Calculated properties

Cu2FI [P3m1, #156] by SevenNet-0 (machine-learned potential) -> highest phonon frequency at q = 0 for the cell used in the calculation 319.5 cm-1
Pb4Hf2TiSnO12 [I4mm, #107] by MACE-MPA-0+D3(BJ) (machine-learned potential) -> highest phonon frequency at q = 0 for the cell used in the calculation 777.3 cm-1, enthalpy of mixing ΔH_mix from the P4mm end members Pb2HfTiO6 and Pb2HfSnO6 2.127 meV/atom
Sn3GeO8 [I-42m, #121] by DFT-r2SCAN -> highest phonon frequency at q = 0 for the cell used in the calculation 774.7 cm-1
ScGaYAlN4 [Pm, #6] by DFT-r2SCAN -> highest phonon frequency at q = 0 for the cell used in the calculation 763.2 cm-1, enthalpy of mixing ΔH_mix from the Pm end members ScGaAl2N4 and ScGaY2N4 7.873 meV/atom
BaPb3S4O12 [Pm, #6] by SevenNet-l3i5 (machine-learned potential) -> highest phonon frequency at q = 0 for the cell used in the calculation 931.6 cm-1, enthalpy of mixing ΔH_mix from the Pnma end members PbSO3 and BaSO3 -2.679 meV/atom
NbTe4 [P4/mcc] by DFT-PBE -> highest phonon frequency at q = 0 for the cell used in the calculation 219.5 cm-1
Ga4SbP3 [P-43m, #215] by PET-OMat-S (machine-learned potential) -> highest phonon frequency at q = 0 for the cell used in the calculation 323.8 cm-1
CuAu-ordered InGaP2 by DFT (LDA) -> highest phonon frequency at q = 0 for the cell used in the calculation 348.5 cm-1, enthalpy of mixing ΔH_mix from the F-43m end members InP and GaP 19.25 meV/atom, G_VRH 42.67 GPa, E_VRH 108.5 GPa, ν_VRH 0.272, polycrystalline longitudinal sound velocity 5.435 km s⁻¹
Fe3Cu [Pm-3m, #221] by PET-OMat-S (machine-learned potential) -> highest phonon frequency at q = 0 for the cell used in the calculation 286.5 cm-1, ΔH_mix from the Fm-3m end members Fe and Cu 45.57 meV/atom
Li2TaNbO6 [R3, #146] by DFT-PBEsol -> highest phonon frequency at q = 0 for the cell used in the calculation 890.4 cm-1, enthalpy of mixing ΔH_mix from the R3c end members LiNbO3 and LiTaO3 1.799 meV/atom
LaYSe2 [P4/mmm, #123] by PET-OMAD-S (machine-learned potential) -> highest phonon frequency at q = 0 for the cell used in the calculation 204.9 cm-1, enthalpy of mixing ΔH_mix from the Fm-3m end members LaSe and YSe 31.27 meV/atom
NbV [Pm-3m, #221] by PET-OMat-S (machine-learned potential) -> highest phonon frequency at q = 0 for the cell used in the calculation 233.4 cm-1